First-principles data

| formula | symmetry | case | measured | functional | remark | electron affinity χ [eV] |
|---|---|---|---|---|---|---|
| orthorhombic tridymite (SiO2) | C2221 | (110) surface, 4.4 Å film | SiO2 (amorphous): electron affinity 0.9 eV (300 K, approximate) | DFT (PBE) | - | 2.90 |
| ordered Sc0.5Al0.5N | P3m1, trigonal | (11-20) slab, 5.0 Å thick | - | revPBE | - | 2.35 |
| MgCdZn3S5 | R3m, rhombohedral | (11-20) slab, 3.8 Å thick | - | WC | - | 3.20 |
| SnSi5 | Imm2, orthorhombic | (010) slab, 5.9 Å film with H-terminated surfaces | - | DFT-LDA | - | 3.40 |
| YN | - | (001) film, about 7 Å thick | - | r2SCAN meta-GGA | - | 2.56 |
| As3Sb3Se4Te5 | - | sheet | - | DFT (PBE) | doubtful | 4.14 |
| ordered Bi2Te0.5S2.5 | - | sheet | - | DFT (PBE) | - | 5.29 |
| In2GaAl2P5 | R3m | (11-20) surface, 4.0 Å film | - | LAK | - | 3.52 |